Simulation summary

According to r2SCAN-D4//ωB97X-D3(BJ), the gas-phase dissociative ionization e⁻ + Zr(CF3)Cl3 → ZrCl3⁺ + CF3 + 2 e⁻ (remark: not checked against measurements) has a thermochemical reaction threshold ΔE(0 K) of 10.43 eV.

According to ωB97M-V//ωB97X-D3(BJ), dissociative electron ionisation of isolated Pt(C₂H₄)(CO)₃ (products: Pt(C₂H₄)(CO)₂, CO⁺, 2 e⁻) (remark: not checked against measurements) has a thermochemical reaction threshold ΔE(0 K) of 14.34 eV.

According to ωB97M-V//ωB97X-D3(BJ), Cl⁺ fragment ion production via e⁻ + TaCl₂(OH) → TaCl(OH) + Cl⁺ + 2e⁻ in the gas phase (remark: not checked against measurements; a ground state's spin is unsure; spin-contaminated) has a thermochemical reaction threshold ΔE(0 K) of 18.05 eV.

At the ωB97M-V//ωB97X-D3(BJ) level, the gas-phase electron–SFBr collision process yielding the SBr⁺ fragment ion, a neutral F atom and 2 free electrons (remark: not checked against measurements) shows a thermochemical reaction threshold ΔE(0 K) of 12.89 eV.

According to PBE0-D3(BJ)//ωB97X-D3(BJ), the gas-phase dissociative ionization e⁻ + Mo(SiMe3)F5 → Mo(SiMe3)F4 + F⁺ + 2 e⁻ (remark: not checked against measurements; the neutral has a lower form) has a thermochemical reaction threshold ΔE(0 K) of 20.99 eV.

According to ωB97M-V//ωB97X-D3(BJ), the formation of the AlCl₂⁺/SiCl₃⁻ ion pair in electron collisions with free Al(SiCl₃)Cl₂ molecules (remark: not checked against measurements) has a thermochemical reaction threshold ΔE(0 K) of 7.76 eV.

At the r2SCAN-D4//ωB97X-D3(BJ) level, the gas-phase dissociative electron attachment e⁻ + InMe2(NEt2) → InMe(NEt2) + CH3⁻ (remark: not checked against measurements) shows a thermochemical reaction threshold ΔE(0 K) of 2.53 eV.

According to r2SCAN-D4//ωB97X-D3(BJ), the gas-phase dissociative ionization e⁻ + SnMe3(CF3) → SnMe2(CF3) + CH3⁺ + 2 e⁻ (remark: not checked against measurements) has a thermochemical reaction threshold ΔE(0 K) of 12.85 eV.

According to B2GP-PLYP-D3(BJ)//ωB97X-D3(BJ), the process e⁻ + AgCl(PH₃) → AgCl⁻ + PH₃ (DEA, gas phase) (remark: not checked against measurements) has a thermochemical reaction threshold ΔE(0 K) of -0.10 eV.

At the ωB97M-V//ωB97X-D3(BJ) level, the gas-phase dissociative electron attachment e⁻ + AlHMeCl → AlHMe + Cl⁻ (remark: not checked against measurements) shows a thermochemical reaction threshold ΔE(0 K) of 1.71 eV.

According to CCSD(T)//ωB97X-D3(BJ), dissociative electron ionisation of isolated BH(OH₂) (products: BH, H₂O⁺, 2 e⁻) (remark: not checked against measurements; a structure keeps a stray imaginary mode; the neutral has a lower form) has a thermochemical reaction threshold ΔE(0 K) of 12.75 eV.

According to ωB97M-V//ωB97X-D3(BJ), the gas-phase dissociative electron attachment e⁻ + SnBrI2 → SnI2 + Br⁻ (remark: not checked against measurements) has a thermochemical reaction threshold ΔE(0 K) of -1.68 eV.

According to B2GP-PLYP-D3(BJ)//ωB97X-D3(BJ), the electron-induced heterolytic cleavage SiF₃(OSiH₃) → SiF₂(OSiH₃)⁺ + F⁻ in the gas phase (remark: not checked against measurements) has a thermochemical reaction threshold ΔE(0 K) of 11.46 eV.

At the r2SCAN-D4//ωB97X-D3(BJ) level, the gas-phase dissociative ionization e⁻ + BCl2Br → BCl2⁺ + Br + 2 e⁻ (remark: not checked against measurements) shows a thermochemical reaction threshold ΔE(0 K) of 11.65 eV.

According to ωB97M-V//ωB97X-D3(BJ), the gas-phase dissociative electron attachment e⁻ + RhCp(PF3) → Rh(PF3) + Cp⁻ (remark: not checked against measurements; a ground state's spin is unsure) has a thermochemical reaction threshold ΔE(0 K) of 1.00 eV.

At the PBE0-D3(BJ)//ωB97X-D3(BJ) level, the gas-phase ion-pair formation e⁻ + Mo(allyl)3 → Mo(allyl)2⁺ + allyl⁻ + e⁻ (remark: not checked against measurements) shows a thermochemical reaction threshold ΔE(0 K) of 8.34 eV.

At the CCSD(T)//ωB97X-D3(BJ) level, the electron-induced heterolytic cleavage RhF₂Cl → RhF₂⁺ + Cl⁻ in the gas phase (remark: not checked against measurements) shows a thermochemical reaction threshold ΔE(0 K) of 9.28 eV.

At the CCSD(T)//ωB97X-D3(BJ) level, the formation of the Nb(OH)₃⁺/OH⁻ ion pair in electron collisions with free Nb(OH)₄ molecules (remark: not checked against measurements) shows a thermochemical reaction threshold ΔE(0 K) of 8.98 eV.

According to PBE0-D3(BJ)//ωB97X-D3(BJ), the electron-induced heterolytic cleavage VO(OH)₃ → V(OH)₃⁺ + O⁻ in the gas phase (remark: not checked against measurements) has a thermochemical reaction threshold ΔE(0 K) of 12.05 eV.

According to B2GP-PLYP-D3(BJ)//ωB97X-D3(BJ), the gas-phase dissociative electron attachment e⁻ + CoCl2(OH2) → CoCl(OH2) + Cl⁻ (remark: not checked against measurements; spin-contaminated) has a thermochemical reaction threshold ΔE(0 K) of 0.21 eV.

According to ωB97M-V//ωB97X-D3(BJ), the gas-phase ion-pair formation e⁻ + GeH2Me2 → GeHMe2⁺ + H⁻ + e⁻ (remark: not checked against measurements) has a thermochemical reaction threshold ΔE(0 K) of 9.51 eV.

According to ωB97M-V//ωB97X-D3(BJ), the gas-phase dissociative ionization e⁻ + Ru(NMe2) → Ru⁺ + NMe2 + 2 e⁻ (remark: not checked against measurements; an atom's spin-orbit lowering may be too small) has a thermochemical reaction threshold ΔE(0 K) of 9.21 eV.

At the PBE0-D3(BJ)//ωB97X-D3(BJ) level, the gas-phase dissociative electron attachment e⁻ + SiClBr2 → SiClBr + Br⁻ (remark: not checked against measurements) shows a thermochemical reaction threshold ΔE(0 K) of -0.92 eV.

According to r2SCAN-D4//ωB97X-D3(BJ), the gas-phase dissociative electron attachment e⁻ + SiH3CH2SiH2Me → SiH3CH2SiHCH3⁻ + H (parent molecule: 1,3-disilabutane) (remark: not checked against measurements) has a thermochemical reaction threshold ΔE(0 K) of 2.65 eV.

According to CCSD(T)//ωB97X-D3(BJ), the electron-induced heterolytic cleavage CHF₂CHF₂ → CHF₂CF₂⁺ + H⁻ in the gas phase (parent molecule: 1,1,2,2-tetrafluoroethane) (remark: not checked against measurements) has a thermochemical reaction threshold ΔE(0 K) of 12.60 eV.

At the r2SCAN-D4//ωB97X-D3(BJ) level, the formation of the TaCl₃⁺/NH₂⁻ ion pair in electron collisions with free TaCl₃(NH₂) molecules (remark: not checked against measurements) shows a thermochemical reaction threshold ΔE(0 K) of 10.93 eV.

According to B2GP-PLYP-D3(BJ)//ωB97X-D3(BJ), the gas-phase dissociative ionization e⁻ + GeMe3(NSi2H6) → GeMe2(NSi2H6) + CH3⁺ + 2 e⁻ (remark: not checked against measurements) has a thermochemical reaction threshold ΔE(0 K) of 13.16 eV.

At the B2GP-PLYP-D3(BJ)//ωB97X-D3(BJ) level, the gas-phase dissociative electron attachment e⁻ + SeO2Br2 → SeOBr2⁻ + O (remark: not checked against measurements) shows a thermochemical reaction threshold ΔE(0 K) of -0.72 eV.

At the ωB97M-V//ωB97X-D3(BJ) level, dissociative electron ionisation of an isolated PBr molecule into P⁺, neutral Br and 2 outgoing electrons (remark: not checked against measurements) shows a thermochemical reaction threshold ΔE(0 K) of 13.00 eV.

According to PBE0-D3(BJ)//ωB97X-D3(BJ), the gas-phase dissociative electron attachment e⁻ + SiH3(CH2Ph) → SiH3⁻ + CH2Ph (remark: not checked against measurements) has a thermochemical reaction threshold ΔE(0 K) of 1.73 eV.

At the PBE0-D3(BJ)//ωB97X-D3(BJ) level, the gas-phase dissociative electron attachment e⁻ + BHEt2 → BHEt⁻ + C2H5 (remark: not checked against measurements; a ground state's spin is unsure) shows a thermochemical reaction threshold ΔE(0 K) of 4.13 eV.

According to CCSD(T)//ωB97X-D3(BJ), the gas-phase dissociative electron attachment e⁻ + InMe2Br → InMe2 + Br⁻ (remark: not checked against measurements) has a thermochemical reaction threshold ΔE(0 K) of 0.54 eV.